Computed values

Bi₂OS₂, freestanding sheet / HISS / E_vac − E_CBM: 3.10 eV
hexagonal CdSe (101̄0), thickness t = 14.9 Å / HSE06@PBE / E_vac − E_CBM: 4.46 eV [experiment: CdSe (hexagonal, P63mc): electron affinity = 4.95 eV]